Calculated properties

r²SCAN+rVV10 run on PdInTe4 (palladium indium telluride) (P-1) finished: density ρ = 7.39 g/cm^3, formation energy with respect to competing phases = 57 meV atom⁻¹, atomization energy per atom = 3.15 eV atom⁻¹, total DOS at the Fermi energy = 0.39 per eV per atom
r²SCAN+rVV10 run on Zn2SnSiAs4 (I-42m), (001) surface (remark: may be polar) finished: specific surface energy = 1.4 J/m²
r²SCAN+U run on GdMn8O48Se8Sr7 (P1) finished: formation enthalpy = -1.8 eV atom⁻¹
r2SCAN run on TaNb2N3 (tantalum niobium nitride) (P-6m2) finished: density ρ = 10.44 g/cm^3, atomization energy per atom = 7.20 eV atom⁻¹, total DOS at the Fermi energy = 0.05 per eV per atom
r²SCAN+rVV10 run on Na7Mg8CdOF23 (P1), (010) surface finished: specific surface energy = 0.8 J/m²
r²SCAN+U+rVV10 run on CuCrO4 (copper chromium oxide) (P-1) finished: largest site-resolved magnetic moment = 0.70 μB, μ0M = 0.00 T, energy gain of the FM state over the most stable alternative spin configuration = -9 meV per magnetic atom
HSE06, as a correction to r²SCAN+rVV10 run on Cl4Ge7Se12 (001) surface (P-4) finished: IP (HSE06, most stable facet) = 7.01 eV, EA (HSE06) = 4.45 eV
r2SCAN run on Ge2Si13Ti33 (F222) finished: density ρ = 4.61 g/cm^3, formation energy with respect to competing phases = 40 meV atom⁻¹, atomization energy per atom = 5.27 eV atom⁻¹, total DOS at the Fermi energy = 0.57 per eV per atom
r2SCAN run on CaLaGe3 (Fmmm) finished: V/N = 26 A^3/atom
vdW-DF-cx run on H2NSc2 (0001) surface (R-3m) finished: work function φ = 4.0 eV
r²SCAN+rVV10 run on CuBS2 (I-42d) finished: total magnetic moment per atom = 0.0 μB/atom
r2SCAN run on Bi2Sn2O7 (bismuth tin oxide) (P41212), (112) face (remark: may be polar) finished: specific surface energy = 1.1 J/m²
r2SCAN run on Cu2ZnSiTe4 (I-4), (110) surface (remark: may be polar) finished: specific surface energy = 0.4 J/m²
r²SCAN+U+rVV10 run on Li2Ni6O7 (lithium nickel oxide) (R-3m) finished: largest {hkl} Wulff area fraction = 56 %, elongation ratio of the Wulff shape = 1
rev-vdW-DF2 run on ClPtSe (Pmmn) finished: density ρ = 7.68 g/cm^3, formation energy with respect to competing phases = -18 meV atom⁻¹, total DOS at the Fermi energy = 0.24 per eV per atom
r²SCAN+U run on spinel Co2O4Zn (100) surface, on: anion finished: ΔE_H* (anion site) = -2.08 eV